crystal, symmetry, case, theory, result, experimental value
intermetallic Nb2W5, R-3m, +1% biaxial strain parallel to (0001), r2SCAN, softest optical mode frequency at q = 0 (negative if unstable) 141.6 cm⁻¹, -
HfMo2PtS8, C2/m, -, PBEsol, softest optical mode frequency at q = 0 (negative if unstable) -49.36 cm⁻¹, -
Hf6O (hafnium oxide), P-31m, lattice parameters set to Ti6O values, HSE06, softest optical mode frequency at q = 0 (negative if unstable) 103.6 cm⁻¹, -
Ag4Ge2S2Te3Se, P1, -, PBEsol, softest optical mode frequency at q = 0 (negative if unstable) 24.37 cm⁻¹, -
intermetallic PtNiCu2, P4/mmm, -, EAM (force field), softest optical mode frequency at q = 0 (negative if unstable) 144.9 cm⁻¹, -
Co2AlGe (cobalt aluminum germanide), P4/mmm, -, PBEsol, softest optical mode frequency at q = 0 (negative if unstable) 159.0 cm⁻¹, -
intermetallic CdRuNiPb, F-43m, -, SevenNet-0 (machine-learned potential), softest optical mode frequency at q = 0 (negative if unstable) 83.51 cm⁻¹, -
BaAl2O4, P6322, -, PBEsol, softest optical mode frequency at q = 0 (negative if unstable) 39.70 cm⁻¹; one-third of the trace of the high-frequency dielectric tensor 3.075; directionally averaged long-wavelength refractive index 1.754; extraordinary minus ordinary refractive index 0.013, BaAl2O4 (P63): refractive index 1.683 (at 589 nm)
Hf2TaN3 (hafnium tantalum nitride), Immm, -, PET-MAD-S 1.6 (machine-learned potential), softest optical mode frequency at q = 0 (negative if unstable) -90.88 cm⁻¹, -
Cu2CdGeTe4, I-42m, -, PET-OMat-S+D3(BJ) (machine-learned potential), softest optical mode frequency at q = 0 (negative if unstable) 31.13 cm⁻¹, -
Sc3YAl2N6 (scandium yttrium aluminum nitride), P-3m1, -, PBEsol, softest optical mode frequency at q = 0 (negative if unstable) 96.25 cm⁻¹, -
Ga3N2P, I-4m2, -, LDA, softest optical mode frequency at q = 0 (negative if unstable) 110.1 cm⁻¹, -
Li2HgSiSe4, I-42m, -, PET-OMAD-S (machine-learned potential), "softest optical mode frequency at q = 0 (negative if unstable) 41.56 cm⁻¹; average κ_L at room temperature 1.817 W m-1 K-1; lattice thermal conductivity κ_⊥ (normal to c) at room temperature 1.969 W m-1 K-1; c-axis lattice thermal conductivity at room temperature 1.515 W m-1 K-1; mean phonon thermal conductivity κ_ph at room temperature, excluding phonon-isotope scattering 1.844 W m-1 K-1", -
PdAgO2 (palladium silver oxide), Pmmm, -2% biaxial strain parallel to (001), r2SCAN, softest optical mode frequency at q = 0 (negative if unstable) 109.2 cm⁻¹, -
Pd3SnSe5, R3, -, MACE-MPA-0 (machine-learned potential), softest optical mode frequency at q = 0 (negative if unstable) 72.07 cm⁻¹, -
ZrMoSe4 (zirconium molybdenum selenide), C2/m, -, rVV10, softest optical mode frequency at q = 0 (negative if unstable) 77.89 cm⁻¹, -